Calculated properties

tetragonal GeSb2Te4 (GST124) (space group I-4m2)
functional: DFT-PBEsol
formation energy: 0.0 eV atom⁻¹
measured: GeSb2Te4 (phase not stated): formation enthalpy = -92 kJ/mol, or -0.136 eV/atom